Simulation summary

When an O atom (neighbours Ga at 1.82 Å (which has 4 O), Ga at 1.84 Å (4 O), Zn at 1.97 Å (4 O)) in amorphous In-Ga-Zn oxide (In:Ga:Zn = 1:3:6) (defect-free, quenched sample 6, 1 eV broadening, energy scale calibrated to ZnO's measured peak) is calculated with r2SCAN with a full core hole (remark: such values missed their lab check; a learned potential made the glass), the O K-edge XANES onset energy at σ = 0.25 Mb is 532.95 eV, the normalized first moment of the O K-edge XAS spectrum over 528–548 eV is 538.65 eV, the photon energy of the 1st of 3 absorption maxima at the oxygen K edge is 535.1 eV, the O K-edge NEXAFS peak energy (2nd peak out of 3) is 537.7 eV and the hν at O K-edge XAS peak 3 of 3 is 544.3 eV. When a loss peak (mostly the O-H stretch of hydrogen-bonded OH bonded to Si; the lower in wavenumber of 2 such) in the infrared difference spectrum (after less before, reacting groups only, field normal to the surface, 20 cm-1 line width) of the step Hf-O-H* + TiCl4 → Hf-O-TiCl3* + HCl (earlier: HfCl4 binds at O-H and loses Cl as HCl, then H2O replaces the grafted group's Cl with OH, releasing HCl (three times)) on α-cristobalite SiO2(101) with 4.9 single silanols per nm² (1.6 nm² cell) is calculated with r2SCAN+rVV10 (remark: not checked against measurements; the product may have lower forms), the IR int. loss (normalized per cell, height-matched single line) is 71 km/mol. When the surface dissociation step AlClF* + * → AlF* + Cl* on Al/Ru-terminated RuAl(110) is calculated with harmonic transition-state theory on r2SCAN+rVV10//rev-vdW-DF2 (remark: the same calculation in rev-vdW-DF2 missed its lab check on barriers; the slab's lower magnetic state isn't used), the log10(k$_1$/s⁻¹), forward step, T = 200 °C is 11.1, the log10(k$_1$/s⁻¹), forward step, T = 300 °C is 11.3, the log10(k$_1$/s⁻¹), forward step, T = 400 °C is 11.5 and the log₁₀(k_−1/s⁻¹), reverse step, per site with θ = 1 for each reacting adsorbate, T = 300 °C is 10.1. When a near-interface V_Si at SiO$_2$/4H-SiC(11$\bar{2}$0) (2.3 Å into the 4H-SiC from interface 1, at a site bonded to 4 C) is calculated with TASK (remark: one site in one model; the same calculation in HSE06 missed its lab check), the Fermi level above the 4H-SiC VBM at which charge states -2 and -3 have equal formation energy is 2.78 eV. We ran binary-encounter-Bethe (BEB) theory on G0W0 levels//ωB97X-D3(BJ) on gaseous CrO2Me2 (name: dimethyldioxochromium) (remark: not checked against measurements) and found that its maximum of the total ionization cross section σ$_{ion}$(E) for electron collisions is 12.8 Å² and its electron impact energy at maximum σ$_{ion}$ is 87 eV. When an O atom (bonded to 2 Ga; 3.61 Å from the defect) at interstitial H (charge -1; as H on metal; nearest metals Zn at 1.6 Å, Ga at 1.8 Å, Ga at 2.9 Å, Zn at 3.1 Å and Zn at 3.2 Å) in a-GaZnO (Ga:Zn = 2:1) is calculated with LAK on r2SCAN geometries (remark: such values missed their lab check; a learned potential made the glass; usually not the lowest form at this charge), the ¹⁷O C_Q is -6.38 MHz. When a complex of a Ta-on-Hf substitution and a Sc-on-Hf substitution in HfZrO$_4$ (Pc) (an ordered alloy, in its lowest form at each charge) is calculated with DD-r2SCAN (remark: not checked against measurements), the algebraically smallest eigenvalue of P$_{ij}$, the elastic dipole tensor, in the 0 charge state (positive if the crystal expands) is -6.2 eV, the second-largest principal component of the elastic dipole tensor for charge state 0 (positive if the defect expands the lattice) is -4.4 eV and the P$_1$ in the 0 charge state (elastic dipole principal values ordered P$_1$ ≥ P$_2$ ≥ P$_3$, positive for dilatation of the crystal) is -2.9 eV. We ran LAK on r2SCAN geometries on a hydroxyl's O at interstitial H (charge -1; with two electrons trapped on metals) in a-GaZnO (Ga:Zn = 1:5) (remark: such values missed their lab check; a learned potential made the glass; some sites may ionize in a larger cell; most sites include a lasting rearrangement of the glass; most sites are probably less stable than at charge +1) and found that its ⟨abs(C_Q)⟩ of ¹⁷O over 20 sites bonded to 3 Zn is 5.36 MHz. We ran B3LYP-D4/C-PCM with no outer waters on aqueous [Ba(C2H5O7P2)(H2O)6]⁻ (distorted dodecahedral, singlet, ligand bound by 2 phosphoryl O, protonated at alcohol O and phosphoryl O; ligand, in any protonation state: 1-hydroxyethane-1,1-diphosphonate) and found that its largest harmonic vibrational wave number ν̃ is 3851 cm⁻¹. When Cr_Mo + H adatom pair in a suspended 2H-MoSe$_2$ monolayer is calculated with HSE06 (remark: the same atoms are lower as another defect; such values missed their lab check), the acceptor ionization energy (0/1-) is 1.43 eV, the trap depth E$_c$ − E$_t$ (0/1-) is 0.54 eV and the defect level ε(0/-1) with respect to the vacuum level is -4.29 eV. When NH2NH adsorbed on Ru(10-15) precovered with 1.8 acac per nm² (1.69 nm² cell, acac: acetylacetonate) is calculated with r2SCAN+rVV10//rev-vdW-DF2 (remark: the same calculation in rev-vdW-DF2 missed its lab check on clean surfaces), the E$_{form}$ using NH$_3$ gas and H$_2$ gas as references is -0.25 eV. When the etch step (*NH)(*O)Si(OH)2 + H2O(g) → (*O)Si(OH)3 + *NH2 (H2O breaking the Si-N back bond, with a neighbouring group of the surface as the proton's relay; once the site has reacted with 1 H2O) on amorphous Si$_2$N$_2$O with NH$_2$, OH and NH surface densities of 1.7, 3.4 and 3.4 nm⁻², respectively (at the Si that starts bonded to O at 1.62, O at 1.63, O at 1.66 and N at 1.71 Å, whose 1.71 Å bond breaks, 1.18 nm² cell) is calculated with r2SCAN+rVV10 (remark: one patch of a glass that a learned potential made; one site of one small amorphous model; the surface is metastable, as it has a lower form), the theoretical E$_{gap}$ (thin slab, incl. surface states, before reaction) is 4.40 eV. When a Fe-on-Y substitution in cubic Y$_2$O$_3$ (Ia$\bar{3}$) (on the Y site with 6 O neighbours at a mean 2.28 Å, net spin 5 μB at charge 0 and 4 μB at charge -1) is calculated with HISS (remark: such barriers missed their lab check, and real ones can be far lower), the electron capture barrier E$_b$ (classical, CCD, initial charge state q = 0) is 0.46 eV and the nonradiative electron capture barrier in the Marcus approximation, charge state 0 before capture is 0.41 eV. When the reaction In-O + NH3 → In-NH2 + H-O of one molecule with one In-O bond in In$_2$O$_3$ (amorphous) (at one 2.15 Å bond picked as typical, with the attacked In bonded to 5 O, and the leaving O to 4 In at angles of 99°, 102° and 107° to the bond) is calculated with rev-vdW-DF2 on r2SCAN+rVV10 geometries (remark: the same calculation in r2SCAN+rVV10 missed its lab check on reaction energies; a learned potential made the glass; other bonds change too; the search is unsure in glasses with a metal; the attacked bond doesn't fully break), the product-state energy with the free molecule plus empty glass as the zero of energy (negative = more stable) is 2.04 eV. When an I-on-Te substitution in CdTe (in its lowest form at each charge) is calculated with r²SCAN (remark: not checked against measurements), the principal value of the isotropic elastic dipole tensor, P, for q = +1 and E$_F$ = E$_{VBM}$ (positive = expansive) is 3.6 eV. When an O atom (bonded to 1 Ga and 2 Zn; 2.84 Å from the defect) at an O vacancy holding one H (charge +1; as H on metal; the missing O was bonded to 2 Ga and 1 Zn; nearest metals Ga at 2.1 Å, Zn at 2.3 Å, Ga at 2.4 Å, Ga at 3.0 Å and Zn at 3.2 Å) in a-GaZnO (Ga:Zn = 1:2) is calculated with r²SCAN (remark: such values missed their lab check; a learned potential made the glass; includes a lasting rearrangement of the glass), the ¹⁷O C_Q is 4.40 MHz and the electric field gradient asymmetry parameter is 0.20. When the reaction Rh(EtCp)(cod)* → Rh(EtCp)* + cod* on Rh(111) precovered with 10.2 H per nm² (1.57 nm² cell, cod: 1,5-cyclooctadiene) is calculated with r2SCAN+rVV10//rev-vdW-DF2 (remark: the same calculation in rev-vdW-DF2 missed its lab check on clean surfaces' barriers; any barrier to entering the layer is left out; DFT didn't follow the whole path; the slab's lower magnetic state isn't used), the E$_{TS}$ − E(gas-phase reactant) is -0.28 eV. When a complex of a Si-on-Ga substitution and a Ca-on-Ga substitution in β-Ga$_2$O$_3$ (C2/m) (charge 0, at a 6-fold site of Ga and a 4-fold site of Ga, C1 symmetry) is calculated with PBEsol at r2SCAN's lattice, the ⟨d(Si–O)⟩ over 4 O neighbors of the defect Si is 1.653 Å. We ran HISS on an O vacancy with added H near the interface of SiO2 on Si0.75Ge0.25(001) strained to Si (0.3 Å into the Si0.75Ge0.25 from interface 1) (remark: one site in one model; not checked against measurements) and found that its reaction energy ΔE of passivation by atom exchange with H$_2$ molecules, for a Fermi level in the middle of the Si$_{0.75}$Ge$_{0.25}$ band gap (ΔE < 0 if exothermic) is 0.38 eV. When an ordered monolayer of the amine C12H27N (R-NH2 → RNH2*, R = dodecyl) on bare (111)-oriented palladium surface is calculated with rev-vdW-DF2 (remark: this kind of calculation missed its lab check; r2SCAN+rVV10's magnetism here may be an artefact), the surface density that minimises the energy per adsorbed molecule (3.81, 4.36 and 5.09 compared) is 3.81 molecules/nm². When the transition state of the gas-phase protolysis GaF3 + CH3SH → Ga(CH3S)F2 + HF (singlet path) is calculated with ωB97X-D3(BJ), the imaginary frequency magnitude is 813 cm⁻¹ and the Σq_Hirshfeld (atoms of reactant 1) is -0.20 e. When the band of the bend of OH bonded to two Al (the 3rd highest in wavenumber of 3 such; one mode per cell) at the reacting site before the step O-H* + SiPh(OMe)3 → O-SiPh(OMe)2* + MeOH on hydroxylated alpha-Al$_2$O$_3$ (0001) carrying 15.3 × 10¹⁴ bridging OH/cm² (1.4 nm² cell) is calculated with GGA-PBEsol (remark: not checked against measurements; less sure, as it couples to atoms that were held; rough, from few k-points), the integrated IR absorption intensity per cell, summed over both in-plane polarisations is 630 km/mol. When interstitial Mn in ZrSiO$_4$ (I4$_1$/amd) (in the lowest form on its migration path) is calculated with HSE06 (remark: not checked against measurements), the Ω$_{rel}$ at q = 0 is 14.5 Å^3. When a surface Cu atom (bonded to H and 9 Cu, and to B of the adsorbate; 0.1 Å above the adsorbate-free surface's top heavy atom) beside the adsorbed product of the step BH3 → BH2* + H* on bare (111)-oriented copper surface (coverage 1.14 per nm²) is calculated with r2SCAN ΔSCF on r2SCAN+rVV10 geometries (remark: its lab check passed, but had no case like this; the product may have lower forms), the Cu 2p3/2 binding energy (referenced to the Fermi level, calibrated to one measured line) is 933.01 eV, the Cu 2p3/2 BE shift from the substrate signal is 0.21 eV, the Cu 2p3/2 initial-state shift vs. the substrate line is 0.45 eV and the screening component of the substrate-referenced copper 2p3/2 binding-energy shift is -0.24 eV. When a shorted capacitor of tetragonal (P42/nmc) ZrO2 (100) between RuAl(110) electrodes (8 cation planes thick, clamped to the polar phase's lattice, pseudocubic indices, fourfold axis in the plane along the polar phase's long axis, CsCl-type RuAl strained to fit the film, abrupt single-domain model, at the narrower of its two interfaces) is calculated with r2SCAN+rVV10 (remark: not checked against measurements), the area-normalised count of contacts from film oxygen to electrode aluminum is 8.8 per nm², the shortest contact distance between film O and electrode Al atoms is 1.81 Å, the avg. contact length, film O to electrode Al is 1.90 Å, the area-normalised count of contacts from film oxygen to electrode ruthenium is 8.8 per nm², the shortest contact distance between film O and electrode Ru atoms is 2.18 Å and the avg. contact length, film O to electrode Ru is 2.24 Å. We ran PBEsol ΔSCF on r2SCAN+rVV10 geometries on an O atom (bonded to C, and to Hf of the surface) of intact adsorbed HCHO on hydroxylated monoclinic HfO2(-111), with 2.3 terminal OH and 2.3 bridging OH per nm² (coverage 0.76 per nm²) (remark: not checked against measurements; a bond of the surface opens) and found that its O 1s core-electron binding energy shift (ΔCEBE) relative to O bound to C in an isolated HCHO molecule is -3.70 eV. When an O atom (bonded to 3 In; 3.67 Å from the defect) at an O vacancy holding one H (charge -1; as H on metal; the missing O was bonded to 3 In and 1 Ga; nearest metals Ga at 1.7 Å, In at 1.9 Å, In at 2.4 Å, In at 2.5 Å and In at 3.6 Å) in a-InGaO (In:Ga = 3:1) is calculated with HSE06 on r2SCAN geometries (remark: such values missed their lab check; a learned potential made the glass; it may ionize in a larger cell; metals trap two of the electrons, and in HSE06 such forms are almost never as stable as charge +1), the ¹⁷O C_Q is 4.27 MHz. When the band of the bend of NH bonded to two Si (the highest in wavenumber of 3 such; one mode per cell) at the reacting site after the step N-HfCl3* + NH3 → N-HfCl2(NH2)* + HCl (earlier: HfCl4 binds at N-H and loses Cl as HCl) on β-Si$_3$N$_4$(0001) with 6.0 NH$_2$/nm² and 6.0 NH/nm² (1.5 nm² cell) is calculated with GGA-PBEsol (remark: not checked against measurements; the product may have lower forms; rough, from few k-points), the integrated IR absorption intensity per cell, summed over both in-plane polarisations is 350 km/mol. When O interstitial near the amorphous HfO$_2$/amorphous In$_2$O$_3$ interface (1.0 Å into the amorphous In2O3 from interface 1, bonded to 1 Hf + 2 In at charge +2, bonded to 2 Hf + 2 In at charge -2, Fermi level at the VBM of amorphous In2O3, against O2 molecules) is calculated with r²SCAN (remark: one site in one model; not converged with the cell's size; not checked against measurements), the E^f (q = +1) is 0.70 eV. When the gas-phase reaction [Cu(iPr-amd)]2 → 2 Cu(iPr-amd) (iPr-amd: N,N'-diisopropylacetamidinato) is calculated with a collision-limit estimate on r2SCAN-D4//PBE0-D3(BJ) (remark: not checked against measurements; the functionals disagree widely), the upper-limit estimate of log10(k$_∞$ / s⁻¹) at T = 200 °C is -28.8, the upper-limit estimate of log10(k$_∞$ / s⁻¹) at T = 300 °C is -20.0 and the upper-limit estimate of log10(k$_∞$ / s⁻¹) at T = 400 °C is -13.9. We ran r²SCAN on an O atom (bonded to 3 In and 1 Ga; 3.05 Å from the defect) at interstitial H (charge +1; as a hydroxyl; nearest metals Ga at 2.4 Å, Ga at 2.6 Å, Ga at 2.7 Å, In at 2.8 Å and In at 2.9 Å) in amorphous In-Ga oxide (In:Ga = 1:5) (remark: such values missed their lab check; a learned potential made the glass) and found that its ¹⁷O C_Q is 2.51 MHz and its electric field gradient asymmetry parameter is 0.81. We ran r2SCAN molecular dynamics on one impact of a neutral 50 eV Ar atom on bare Mo(110) (incident at 75° from the normal, on a line that passes 1.83 Å from Mo at the top and 1.43 Å from Mo at the top, slab at 0 K, depths below the host's highest atom, negative above it) (remark: one trajectory, not a mean) and found that its ΔE$_{pot}$ at 0.8 fs is -0.03 eV, its ΔE$_{pot}$ at 5 fs is -0.03 eV, its ΔE$_{pot}$ at 9.2 fs is -0.03 eV, its ΔE$_{pot}$ at 13.4 fs is -0.02 eV, its ΔE$_{pot}$ at 17.6 fs is -0.01 eV and its ΔE$_{pot}$ at 21.8 fs is -0.01 eV.